Simulation summary

## cesium sodium molybdenum fluoride (Cs₂NaMoF₆) (space group #225)
r2SCAN+U, Reuss's bound at 300 K results
B_Reuss at 300 K at the r2SCAN+U level: 36 GPa

## KGaO₂ (potassium metagallate) (space group #122)
HSE06 results
calculated smallest direct gap: 4.85 eV

## sodium vanadium fluoride (NaVF₄) (space group #109)
r2SCAN+rVV10 results
maximum local moment m_max: 1.49 μB
magnetization: 0.00 T
energy change from FM to the most stable non-FM ordering: -49 meV per magnetic atom

## PNH₃Cl₃ (space group #8)
r2SCAN+D4 results
cell volume per atom: 17 Å3/atom

## lanthanum vanadium nitride (La₃V₂N₆) (space group #139)
r²SCAN results
density: 6.58 g cm⁻³
E_coh: 6.07 eV/atom
DOS at the Fermi level: 0.25 per eV per atom

## iron boride (Fe₃B₂) (space group #127)
r²SCAN results
cell volume per atom: 9 Å3/atom

## TcNaSi₂O₆ (space group #15)
r²SCAN results
calculated smallest direct gap: 0.59 eV

## Sr-Zn-Ga compound SrZn₂Ga₂ (space group #139)
r²SCAN results
cell volume per atom: 20 Å3/atom

## cesium potassium chloride (Cs₂KCl) (space group #122)
PBE results
heat of formation: -0.9 eV/atom

## Sr-Au-In compound Sr₄Au₉In₁₃ (space group #187)
r²SCAN results
cell volume per atom: 24 Å3/atom

## rubidium thallium sulfide (Rb₂Tl₈S₅) (space group #12)
r2SCAN+rVV10 results
modulus of rigidity: 8 GPa
Young's modulus E: 21 GPa

## Zr2N2Te (space group I4/mmm)
r2SCAN+rVV10 results
density: 6.49 g cm⁻³
formation energy with respect to competing phases: 76 meV atom⁻¹
E_coh: 6.44 eV/atom

## strontium tin nitride (SrSnN₂) (space group #122)
HSE06 results
heat of formation: -0.3 eV/atom

## chalcopyrite zinc tin diphosphide (space group #122)
an optimally tuned hybrid (PBE-based, with a spin-orbit correction) results
min. direct gap minus Eg (optimally tuned hybrid DFT): 0.00 eV

## lutetium platinum carbide (LuPtC₂) (space group #38)
r²SCAN results
heat of formation: -0.3 eV/atom

## rhodium niobium oxide (RhNbO₄) (space group #109)
r²SCAN results
density: 6.42 g cm⁻³
formation energy with respect to competing phases: -12 meV atom⁻¹
E_coh: 5.94 eV/atom

## potassium barium rhenium oxide (KBaRe₂O₆) (space group #123), without spin polarization
r²SCAN results
density: 8.63 g cm⁻³
E_coh: 5.56 eV/atom
DOS at the Fermi level: 0.418 per eV per atom

## cesium indium bromide (CsInBr₃) (space group #225)
r2SCAN+rVV10 results
cell volume per atom: 37 Å3/atom

## ClF₅ (chlorine(V) fluoride) (space group #79)
r2SCAN+rVV10 results
density: 2.75 g cm⁻³
formation energy with respect to competing phases: -198 meV atom⁻¹
E_coh: 1.68 eV/atom

## LiHfZr3Cl4 (space group R-3m)
r2SCAN+D4 results
density: 5.25 g cm⁻³
formation energy with respect to competing phases: 157 meV atom⁻¹
DOS at the Fermi level: 0.49 per eV per atom

## NaCrN2 (space group I-42d)
r²SCAN results
maximum local moment m_max: 1.00 μB
magnetization: 0.22 T
modulus of the electron spin polarization P(EF): 100 %
energy change from FM to the most stable non-FM ordering: 70 meV per magnetic atom

## Mo₂LiS₄F (space group #156)
r2SCAN+rVV10 results
bulk modulus B: 52 GPa

## Be₈BC₃H (space group #99)
r²SCAN results
cell volume per atom: 7 Å3/atom

## strontium silver oxide (SrAgO₂) (space group #63)
r²SCAN results
heat of formation: -1.6 eV/atom

## NH₄SiBr₃ (space group #160)
r2SCAN+D4 results
heat of formation: -0.5 eV/atom

## lithium palladium fluoride (Li₂PdF₆) (space group #136)
r2SCAN+rVV10 results
density: 4.14 g cm⁻³
formation energy with respect to competing phases: -128 meV atom⁻¹
E_coh: 3.77 eV/atom
experimental value: density = 4.02 g/cm³ (Na2SnF6 type, X-ray)

## palladium lead bismuth sulfide (Pd₃PbBiS₂) (space group #166)
r²SCAN results
heat of formation: -0.4 eV/atom

## KSbS₂ (space group #9)
r2SCAN+rVV10 results
heat of formation: -0.8 eV/atom

## LuHfTaO6 (space group C2/c)
PBE results
density: 9.27 g cm⁻³
formation energy with respect to competing phases: 103 meV atom⁻¹
E_coh: 7.36 eV/atom

## cesium copper carbide (Cs₃CuC₄) (space group #166)
HSE06 results
calculated smallest direct gap: 3.90 eV

## CsLiHgCl4 (space group I-4)
HSEsol results
net magnetic moment μ: 0.0 Bohr magnetons per atom

## cubic dirubidium selenide
r²SCAN results
calculated electronic band gap: 2.2 eV